Computed values

1. m-hafnium dioxide, Pb_Hf, charge +1, spin 1/2, about C1 symmetry, nucleus: O with 3 Hf at 2.04 to 2.16 Å, 2.72 Å from the atom with the most spin: PBEsol on HSE06 geometries isotropic ¹⁷O hyperfine coupling a -6.71 MHz, axial ¹⁷O hyperfine coupling b (A∥ = a + 2b) -14.6 MHz, quadrupole coupling eQVzz/h of ¹⁷O -1.42 MHz, net spin on the atom (in its Voronoi cell) 0.095 electrons
2. hexagonal lanthanum(III) oxide (P-3m1, no. 164), Al_La, charge +1, C1 but nearly Cs symmetry, local vibrational mode: the 2nd highest of 4: r2SCAN meta-GGA share of the mode's kinetic energy (on the defect's Al) 0.41, share of the mode's kinetic energy (on an O 1.80 Å from the defect's Al, the highest in share of 3 such) 0.27, share of the mode's kinetic energy (on an O 1.80 Å from the defect's Al, the 2nd highest in share of 3 such) 0.26, share of the mode's kinetic energy (on an O 1.80 Å from the defect's Al, the 3rd highest in share of 3 such) 0.02, angle of the motion from the c axis (for the defect's Al) 89 degrees